Task: estimate the RPBE//rev-vdW-DF2 result for CCHC(C)O(ads) → CCC(C)O(ads) + H(ads) on the Mo(321) surface.
Answer: activation barrier from the adsorbed reactant 0.96 eV

Task: estimate the rev-vdW-DF2//r2SCAN+rVV10 result for the reaction H* + H* → H2(g) (recombinative desorption) at the two atoms of one dimer (Si-H and Si-H) on H-covered Ge(001)-2×1, with its top layer of Si (2.56 nm² cell) (remark: r2SCAN+rVV10 missed its lab check on barriers).
Answer: activation barrier 2.42 eV and reverse barrier (from the adsorbed products) 0.63 eV

Q: What does B2GP-PLYP-D3(BJ)//ωB97X-D3(BJ) give for the gas-phase ion-pair formation e⁻ + HfCpCl2 → HfCpCl⁺ + Cl⁻ + e⁻ (remark: not checked against measurements)?
A: The thermochemical threshold energy at 0 K is 8.24 eV.

Q: What does one-shot HSE06 on r2SCAN+rVV10 orbitals and geometries give for a freestanding (110)-oriented nonpolar Pbcn ZrO2 thin film with a thickness of 4 cation layers (indices based on a 5.0 × 5.6 × 5.2 Å unit cell, bare surfaces) (remark: not checked against measurements; the Pbcn crystal isn't quite a minimum; it may have no barrier to the lower form; only metastable; the k-mesh can miss a band edge)?
A: The electron affinity (from the bulk band edge, mean of both faces) is 1.02 eV.

Task: estimate the r2SCAN on HSE06 geometries result for a silicon-site vacancy in zircon-type HfSiO4 (charge 0, spin 1, about C1 symmetry, nucleus: O with 2 Hf at 1.97 Å, 2.38 Å from the atom with the most spin) (remark: a lower, rearranged state exists; the state is in doubt; in a test radical the isotropic part was over 25% off the all-electron value).
Answer: isotropic ¹⁷O hyperfine coupling a -12.4 MHz and axial ¹⁷O hyperfine coupling b (A∥ = a + 2b) -6.27 MHz

Task: estimate the TASK result for Al2O3/Al0.25Ga0.75N(0001) interface with a nearby oxygen vacancy (interface 1, Al0.25Ga0.75N (0001) (Ga face)/amorphous Al2O3, d = 2.7 Å into the Al2O3, site bonded to 4 Al atoms) (remark: one site in one model; shallow levels aren't counted; includes a wider rearrangement of the stack; a lower structure may be missing).
Answer: stable charge with the Fermi level at the VBM of Al0.25Ga0.75N 2 e and stable charge with the Fermi level at the CBM of Al0.25Ga0.75N 0.00 e

Task: estimate the PBEsol + Boltzmann transport with a constant mean free path result for LaRhZn (Pnma) (r2SCAN structure, axes b < a < c) (remark: not checked against measurements).
Answer: transverse orbital magnetoresistance Δρ/ρ (averaged over three axes, with field times mean free path at 100 T nm) 3.5 %, transverse orbital magnetoresistance Δρ/ρ (averaged over three axes, with field times mean free path at 1000 T nm) 62 %, longitudinal orbital magnetoresistance Δρ/ρ (averaged over three axes, with field times mean free path at 100 T nm) 1.6 % and longitudinal orbital magnetoresistance Δρ/ρ (averaged over three axes, with field times mean free path at 1000 T nm) 29 %

Task: estimate the HSE result for interstitial N in a TiN(001)/a-Al2O3/TiN(001) stack with an excess of 5.2 O per nm² (1.0 Å from the outermost electrode layer at interface 1, areal density 8.6×10¹³ cm⁻²) (remark: one site in one model; includes another atom's leaving its site).
Answer: number of Bader electrons that the electrode gains from the defect -1.38 and Bader charge of the N atom -1.01 e

Task: estimate the HSE result for sodium replacing titanium in tetragonal perovskite BaTiO3 (remark: the perfect host is probably unstable at 0 K; the host's gap is unsure).
Answer: transition level above valence band (0/-3) 0.52 eV and transition level below conduction band (0/-3) 2.85 eV

Q: What does binary-encounter-Bethe (BEB) theory on Hartree-Fock orbitals with an ωB97M-V threshold give for gaseous BiF4 (name: bismuth tetrafluoride) (remark: not checked against measurements; its ionization threshold is unsure)?
A: The total electron-impact ionization cross section at 100 eV is 6.80 Å², the total electron-impact ionization cross section at 200 eV is 6.29 Å², the total electron-impact ionization cross section at 500 eV is 4.18 Å² and the total electron-impact ionization cross section at 1000 eV is 2.67 Å².

Task: estimate the rev-vdW-DF2//r2SCAN+rVV10 result for the etch step *NH + HCl(g) → Cl (held as an anion, near the surface but with no covalent bond to it) + *NH-H (HCl splitting its H-Cl bond) on TiN(111), with a full layer of NH in the places of the next N (in-plane supercell area: 0.93 nm2) (remark: not checked against measurements).
Answer: adsorption energy before reaction (negative if bound) -0.32 eV and reaction energy (from the separated reactants to the product) -0.68 eV

Q: What does PBEsol + defect scattering theory give for Mg on Ti's site in TiSi2 (Fddd) (with a the shortest axis and c the longest) (remark: not checked against measurements)?
A: The residual resistivity in the dilute limit (averaged over directions) is 31.0 μΩ cm per at.%.